Calculated properties

Within DFT (LDA), Ca3Ag3As2P (P-62c) (remark: doubtful: it includes the strain energy of another functional's geometry) is found to have a CaAgP–CaAgAs mixing energy (P$\bar{6}$2m endmembers as reference) of 0.472 meV atom⁻¹.